First-principles data

monoanion [Ba(C2H5O7P2)(H2O)6]⁻ in water solution, tricapped trigonal prismatic, singlet, ligand bound by 3 phosphoryl O, protonated at alcohol O and phosphoryl O; ligand, in any protonation state: 1-hydroxyethane-1,1-diphosphonate by B3LYP-D4/C-PCM with 12 explicit outer waters -> mean bond length from Ba to the ligand's phosphoryl O 2.826 Å, mean bond length from Ba to water 2.961 Å, number of hydrogen bonds donated to the outer waters 9, number of hydrogen bonds accepted from the outer waters 10